crystal, space group, case, theory, remark, result
triclinic GaPOSe3, P1, -, HSE06 hybrid DFT, -, computed band gap 3.06 eV
orthorhombic Ni2RuMo, Pmm2, -, revTPSS, -, energy of formation 0.00 eV/atom
rhombohedral ordered Cd0.25Zn0.75S0.75Se0.25, R3m, +4.5% shear strain between [0001] and [11-20], PET-MAD-S 1.6 (machine-learned potential), without LO-TO splitting, top optical phonon 331 cm-1
Rb4SeTe, R-3m, -, PET-OMat-S (machine-learned potential), -, energy of formation -1.03 eV/atom
GaAlTeS, P3m1, -, r²SCAN+rVV10, -, volume 26.1 Å³/atom
monoclinic Sn3AgSr2, Cm, -, r2SCAN meta-GGA, -, energy of formation -0.53 eV/atom
tetragonal AlB3N4, P-4m2, at 12 GPa, r2SCAN meta-GGA, without LO-TO splitting, top optical phonon 1220 cm-1
Mn2FeNi9, P-3m1, -, r2SCAN meta-GGA, -, lowest optical phonon at the zone centre (negative if imaginary) 131.9 cm⁻¹